Computed values

Calculations on a (11-20)-oriented surface of Cd$_2$Gd (P6/mmm, hexagonal) (4.9 Å film) with LDA+U+SOC (remark: doubtful: it includes the strain energy of another functional's geometry) yield a surface energy of 1.15 J/m2.
With DFT (r2SCAN), we obtain for a (010)-oriented surface of Ga$_3$PAs$_2$ (Cc, monoclinic) (5.9 Å film) a surface energy of 0.85 J/m2.
Calculations on a (100)-oriented surface of AlCuFe (P4/nmm, tetragonal) (4.4 Å film) with hybrid DFT (HSE06) (remark: doubtful: it includes the strain energy of another functional's geometry) yield a surface energy of 1.80 J/m2.
With vdW-DF3-opt2, we obtain for a (11-20)-oriented surface of ordered CdS$_{0.4}$Se$_{0.6}$ (R3m, rhombohedral) (8.5 Å film) (remark: doubtful: it includes the strain energy of another functional's geometry) a surface energy of 0.43 J/m2.
With vdW-DF, we obtain for a (101)-oriented surface of Sn$_3$YLa$_4$ (I4/mcm, tetragonal) (13.9 Å film) (remark: doubtful: it includes the strain energy of another functional's geometry) a surface energy of 0.93 J/m2.
Calculations on a (11-20)-oriented surface of BeCs$_4$P$_2$ (R-3m, rhombohedral) (14.9 Å film) with DFT (r2SCAN) yield a surface energy of 0.27 J/m2.
With PET-OMat-S (machine-learned potential), we obtain for a (0 1 0) slab of Nb2WRuO8 (Cmmm, no. 65) (t_film = 10.3 Å) a surface energy of 0.73 J/m2.
With DFT (r2SCAN), we obtain for a (110)-oriented surface of Ga$_7$Zr$_3$ (C2/m, monoclinic) (7.7 Å film) a surface energy of 1.40 J/m2.